compound & symmetry & case & method & result \\
\hline
rhombohedral W$_4$Ta & R$\bar{3}$m, no. 166 & - & PBEsol & density 18.99 g/cm³; mean distance to the nearest neighbour 2.736 Å; lattice constant a 4.490 Å; lattice constant c 13.77 Å; mean distance from the Ta site to its 8 nearest neighbours 2.760 Å \\
high-temperature hexagonal CsCuCl$_3$ & P6$_3$/mmc, no. 194 & at a pressure of 0.5 GPa & PBE & change in volume -3.193 % \\
zinc-blende CdS & F$\bar{4}$3m, no. 216 & - & PBE & elastic constant C44 26.12 GPa \\
monoclinic Sn$_3$Ge$_2$SiN$_8$ & Pm, no. 6 & - & PBEsol & theoretical smallest direct gap 1.040 eV \\